Simulation summary

| formula | system | method | remark | result |
|---|---|---|---|---|
| freestanding rutile-type SnO2 (P42/mnm) nanosheet with (110) faces and a thickness of 6 cation layers | 2×1 cell, bare, doped with 1 Ge for Sn per 43 Å² cell, dopants in the middle layers | r2SCAN+rVV10 | not checked against measurements | mean effective coordination number (ECoN) of Ge 6.0; average length of the bonds formed by germanium 1.946 Å; avg. Ge partial charge (Bader) 2.52 e; mean change of the bond vectors well away from the dopants 0.01 Å |
| zircon-type hafnium orthosilicate | Al-vacancy pair (AlSi–VO), charge +1, Cs symmetry, atom: the defect's Al, with 4 O as neighbours | r2SCAN meta-GGA | - | maximum eigenvalue of the atom's 3×3 on-site Hessian block (all other atoms frozen) 47.8 eV/Å²; on-site IFC (intermediate axis, other atoms fixed) 27.1 eV/Å²; on-site IFC (softest axis, other atoms fixed) 11.5 eV/Å² |
| clean Ta(110) surface | O atom (bonded to 3 Ta of the surface) of reacted OH (split into O (on Ta) and H (on Ta)), coverage 0.81 per nm² | PBEsol ΔSCF on r2SCAN+rVV10 geometries | not checked against measurements; other products may be lower | XPS chemical shift of O 1s vs. O bonded to 2 H in H2O(g) (adsorbate-free surface work function added) -4.28 eV |
| Si(111):H with one H on every top-layer Si atom, plus 6.9 adsorbed H per nm² | reaction 1/2 H2(g) → H(surface), 1.15 nm² cell | HSE06//r2SCAN+rVV10 | r2SCAN+rVV10 missed its lab check on metals; a rebuilt layer, which a real surface needn't reach | interval-averaged reaction energy (coverage from 5.2/nm² to the current coverage) 0.22 eV |